Within r2SCAN-L, PtSeTe [P21/m] is found to have a mean density of states in a window of roughly ±0.2 eV centred on E_F of 0.324 states/eV per atom.
Within DFT (r2SCAN), Si substituting for C in Zr3C2S [P63/mmc] (1 in 16) is found to have a lattice parameter a of 3.439 Å, a unit-cell parameter c of 17.61 Å, a mean distance between the dopant and its 6 nearest neighbours of 2.507 Å and a relative variation of the volume per atom of 1.993 %.
Within GAM, the AlPd8Fe2(100) surface [#12] (6.6 Å film) is found to have a magnetic moment per atom of 0.77 μB per atom.
Within DFT (r2SCAN), Ga2InZn9Ca3 [#42] is found to have a mean interatomic distance between indium and its 5 nearest neighbouring atoms of 2.691 Å.